| compound | symmetry | method | result |
|---|---|---|---|
| monoclinic C6 Cl2 N2 S2 Se2 | P2_1/c | r²SCAN+rVV10 | a-axis electron effective mass 0.50 m0; effective mass of electrons along the crystallographic b axis 1.1 m0 |
| ScOsH5 | Cmcm | r²SCAN | electron mass parallel to the c-axis 0.47 m0; effective mass of electrons along the crystallographic b axis 1.4 m0; a-axis electron effective mass 2.6 m0 |
| hexagonal B3 H12 Li2 Rb1 | P6_222 | r²SCAN | conduction-band effective mass parallel to the ab plane 0.52 m0; electron mass parallel to the c-axis 0.61 m0 |
| SrCaMnSe3 | Cmcm | r²SCAN+rVV10 | a-axis electron effective mass 0.46 m0; effective mass of electrons along the crystallographic b axis 0.77 m0; electron mass parallel to the c-axis 0.85 m0 |
| monoclinic Ca1 F12 Sb2 | C2 | r²SCAN+rVV10 | m_e* (6° from c*) 0.81 m0; electron effective mass m_e* at 6° from a 0.87 m0; effective mass of electrons along the crystallographic b axis 0.88 m0 |
| orthorhombic La2 Nb3 O8 S2 | Pnnm | r²SCAN | electron mass parallel to the c-axis 0.61 m0; a-axis electron effective mass 2.8 m0; effective mass of electrons along the crystallographic b axis 7.5 m0 |
| NaPbMgCl6 | P-31c | r²SCAN+rVV10 | conduction-band effective mass parallel to the ab plane 1.8 m0; electron mass parallel to the c-axis 6.5 m0 |
| rhombohedral Ca1 O3 Sb1 | R3 | r²SCAN | conduction-band effective mass parallel to the ab plane 1.0 m0; electron mass parallel to the c-axis 1.1 m0 |
| triclinic Ba1 Co4 O7 Tm1 | P1 | r²SCAN+U | effective mass of electrons along the crystallographic b axis 7.6 m0; conduction-band effective mass along the bc-plane normal 11 m0 |
| monoclinic Co1 Mn1 O6 Se1 | C2/c | r²SCAN+U | electron effective mass at 14° from [101] 0.53 m0; effective mass of electrons along the crystallographic b axis 1.2 m0; electron effective mass at 18° from [10−1] 2.9 m0 |
| monoclinic O6 Se2 Sr1 Zn1 | P2_1/c | r²SCAN | m_e* (7° from c*) 3.2 m0; effective mass of electrons along the crystallographic b axis 16 m0; electron effective mass m_e* at 7° from a 48 m0 |
| trigonal Ag1 F6 K1 Ti1 | P312 | r²SCAN | conduction-band effective mass parallel to the ab plane 42 m0 |